DFT results

Within HSE06, Ge on Hf's site near the interface of amorphous HfO2 on amorphous InGaZn4O7 (1.1 Å into the amorphous HfO2 from interface 1, at a site bonded to 5 O) (remark: one site in one model; shallow levels aren't counted; includes a wider rearrangement of the stack) is found to have a stable charge with the Fermi level at the VBM of amorphous InGaZn4O7 of 2 e and a stable charge with the Fermi level at the CBM of amorphous InGaZn4O7 of 0.00 e.

W on Zn's site with added H near the interface of amorphous Al2O3 on amorphous InGaZn4O7 (6.9 Å into the amorphous InGaZn4O7 from interface 1) was studied in TASK (remark: one site in one model; shallow levels aren't counted; a lower state of another sort isn't counted), where its stable charge with the Fermi level at the VBM of amorphous InGaZn4O7 equals 5 e and its stable charge with the Fermi level at the CBM of amorphous InGaZn4O7 equals 3 e.